Simulation summary

| crystal | space group | system | functional | remark | result |
|---|---|---|---|---|---|
| KAg3CdC6N6 | P312 | +1% biaxial strain in the (0001) plane | r²SCAN | - | volume 20.1 Å³/atom |
| Ba2NiO4 | Fd-3m | - | r²SCAN | - | largest spin moment on one atom 2.014 μB |
| TaV2Si6 | C222 | - | MACE-MPA-0 (machine-learned potential) | - | bulk modulus 214 GPa |
| Hg3S2Te | Cm | - | PET-OMat-S (machine-learned potential) | - | volume 30.1 Å³/atom |
| Mg3Al2S5Se | R3 | - | SevenNet-l3i5 (machine-learned potential) | - | lowest optical phonon at the zone centre (negative if imaginary) 71.26 cm⁻¹ |
| Au3Mg4 | I4/mmm | - | r²SCAN | - | density of states within about 0.2 eV of the Fermi level 0.267 states/eV per atom |
| CrVZrN3 | P3m1 | - | r²SCAN | doubtful | volume 10.1 Å³/atom |
| Ga3N2As | I-4m2 | - | LDA | - | volume 14.3 Å³/atom |
| Na3SbTe4 | I-43m | - | GGA-PBEsol | - | volume 30.8 Å³/atom |
| Ca6In2O | Fm-3m | - | SevenNet-0 (machine-learned potential) | - | volume 28.5 Å³/atom |
| Ru2PtAl4 | R-3m | - | HSE | without LO-TO splitting | highest zone-center phonon 364 cm-1 |
| Hf4NiPd7Al4 | P-43m | - | r²SCAN | - | density 10.56 g/cm³; mean distance to the nearest neighbour 2.724 Å; lattice constant a 6.347 Å; mean distance from the Al site to its 14 nearest neighbours 2.931 Å |
| Ga2Al4AsBi5 | P3m1 | +1% biaxial strain in the (11-20) plane | MACE-MPA-0 (machine-learned potential) | - | energy relative to the unstrained cell 1.434 meV/atom; mean in-plane stress, positive in tension 0.727 GPa |
| BiS2 | C2/m | at 2 GPa | r²SCAN | doubtful | hole mass (harmonic mean over directions) 0.320 m_e |
| LiBa2AgAs2 | P-6m2 | - | PBEsol0 | - | volume 26.5 Å³/atom |
| Li2SiTe3 | Imm2 | - | r²SCAN | doubtful: the cell is unstable against strain in DFT | bulk modulus 26 GPa |